When GaSb in F4̄3m, cubic (in biaxial tension in (111), equal strains in the plane, free along its normal) is calculated with r2SCAN, the in-plane normal stress (along [1-10], at the highest stress, positive in tension) is 9.37 GPa, the in-plane normal stress (perpendicular to [1-10] in the plane, at the highest stress, positive in tension) is 9.37 GPa, the shortest Ga-Sb distance (among the unstrained crystal's neighbours, at the highest stress) is 2.66 Å and the longest Ga-Sb distance (among the unstrained crystal's neighbours, at the highest stress) is 3.07 Å.
When fluorine interstitial (F_i) in amorphous In-Ga oxide with In:Ga = 1:2 (mean over sites) is calculated with HSE06 + transition-state theory with r²SCAN prefactors (remark: a learned potential made the glass; not checked against measurements; a lower hop is often missed; one hop doesn't show how mobile it is), the log10 of the lowest-barrier hop's rate per second (charge -1, F moves to another place, at 100 °C) is -1.6, the log10 of the lowest-barrier hop's rate per second (charge -1, F moves to another place, at 250 °C) is 2.6 and the log10 of the lowest-barrier hop's rate per second (charge -1, F moves to another place, at 400 °C) is 4.9.